Calculated properties

We ran r2SCAN+D3(BJ) on ordered Na0.25Li0.75N3 (space group C2/m) (remark: doubtful: it includes the strain energy of another functional's geometry) and found that its energy of mixing from LiN3 and NaN3 in the C2/m structure is 10.71 meV/atom.